Calculated properties

With AM05, we obtain for HfMoN2 (P-6, hexagonal) a density of states within about 0.4 eV of the Fermi level of 0.202 states/eV per atom.
Calculations on KTiSe2 (R3m, rhombohedral) (-4.5% biaxial strain parallel to (0001)) with DFT (r2SCAN) yield a net magnetic moment of 0.22 μB per atom.
Calculations on an isolated sheet of W2MoS6 (strained +1% along both in-plane axes) with GFN1-xTB (tight binding) yield a calculated smallest direct gap of 1.725 eV.
With rev-vdW-DF2, we obtain for Al2PSb (P-4m2, tetragonal) ([100] axis strained uniaxially by +2.4%) (remark: without LO-TO splitting) a highest zone-center phonon frequency of 372 cm⁻¹.
Calculations on HfZr2TiS8 (P-42m, tetragonal) with DFT (PBE) yield a formation energy of -1.25 eV per atom.
Calculations on CdSn5O6 (Cm) (-1.5% uniaxial strain along [100]) with DFT (LDA) yield an energy relative to the unstrained cell of 1.104 meV/atom and a uniaxial stress, positive in tension of -1.454 GPa.
Calculations on NaCuSc2Te4 (P4/mmm, tetragonal) with DFT (PBEsol) yield a formation energy of -0.77 eV per atom.
Calculations on MnNi3Al2 (P4/mmm, tetragonal) ([100] axis strained uniaxially by -0.75%) with DFT (PBEsol) yield a volume of 11.7 Å³ per atom.
Calculations on zinc blende BeSe with GFN1-xTB (tight binding) yield a volume of 17.0 Å³ per atom.
With SevenNet-l3i5 (machine-learned potential), we obtain for V2InC (P63/mmc, hexagonal) (ε_biax = +3% in the (0001) plane, all other strains zero) an energy relative to the unstrained cell of 25.15 meV/atom and a mean in-plane stress, positive in tension of 9.252 GPa.
Calculations on Ba4Zr3SnO12 (P4/mmm, tetragonal) with DFT (PBEsol) (remark: without LO-TO splitting) yield a highest zone-center phonon frequency of 720 cm⁻¹.
Calculations on SmCo2Ge2 (I4/mmm, tetragonal) (-2.4% biaxial strain parallel to (001)) with DFT (PBEsol) yield a density of states within about 0.2 eV of the Fermi level of 1.909 states/eV per atom, a spin polarisation near the Fermi level of 74.80 %, a largest spin moment on one atom of 5.375 μB, an energy relative to the unstrained cell of 12.19 meV/atom and a mean in-plane stress, positive in tension of -5.035 GPa.